{"formula": "alpha-quartz SiO2", "case": "P_{Si}–Mg_{Si} pair, ground-state structure at each charge state q", "xc": "HSEsol", "remark": "not checked against measurements", "relaxation volume (charge state -1, electron reservoir at the VBM) [Å^3]": 9.6, "trace of the relaxation volume tensor for q = -1, E_F at the CBM [Å^3]": -7.1, "dE_f/dε_∥ ((001) biaxial strain, tension positive, charge state -1, E_F = E_VBM) [meV/%]": -49, "minimum ∂E_form/∂ε over orientations, uniaxial tension along [100] with lateral relaxation, charge state -1, Fermi level at E_v [meV/%]": -51, "max. dE_f/dε over orientations (uniaxial stress ∥ [100], tensile ε > 0, q = -1, E_F = E_VBM) [meV/%]": 24}
{"formula": "bixbyite In2O3", "case": "V_{In}–Sc_{In} pair, minimum-energy geometry along the jump path", "xc": "HSE06", "remark": "a rival form or path lies close; not checked against measurements", "relaxation volume (charge state -3, electron reservoir at the VBM) [Å^3]": 7.2, "trace of the relaxation volume tensor for q = -3, E_F at the CBM [Å^3]": -10.7}
{"formula": "Si-I", "case": "Sb_{Si}–In_{Si} pair, ground-state structure at each charge state q", "xc": "DD-r2SCAN", "V_rel (q = 0) [Å^3]": 22.6, "rate of change of formation energy with (001) in-plane biaxial tensile strain at charge 0 [meV/%]": -176, "lowest slope of formation energy vs. tensile strain among defect orientations, uniaxial stress along [110], charge 0 [meV/%]": -88, "strain derivative of the defect formation energy for uniaxial stress along [110] (tensile strain positive), charge state 0, maximum over defect orientations [meV/%]": -78}
{"formula": "theta-Al2O3", "sg": "C2/m", "case": "Si_{Al}–Mg_{Al} pair, ground-state structure at each charge state q", "xc": "HSEsol", "remark": "not checked against measurements", "relaxation volume (charge state +1, electron reservoir at the VBM) [Å^3]": 3.9, "trace of the relaxation volume tensor for q = +1, E_F at the CBM [Å^3]": 11.0}